First-principles data

Compound	Symmetry	Method	Result
ThRh2Si2	I4/mmm	r2SCAN	Vzz at the Th nucleus -11.6 ×10²¹ V/m²; EFG asymmetry parameter η at the Th site 0.00; Th quadrupolar coupling magnitude 869 MHz; highest zero-field quadrupole resonance frequency of the Th nuclei 261 MHz; Vzz at the Rh nucleus -2.87 ×10²¹ V/m²; EFG asymmetry parameter η at the Rh site 0.00
NbCo2Rh	P4/mmm	r2SCAN	Vzz at the Nb nucleus 0.45 ×10²¹ V/m²; EFG asymmetry parameter η at the Nb site 0.00; Nb quadrupolar coupling magnitude 3.50 MHz; highest zero-field quadrupole resonance frequency of the Nb nuclei 0.583 MHz; Vzz at the Co nucleus 4.30 ×10²¹ V/m²; EFG asymmetry parameter η at the Co site 0.47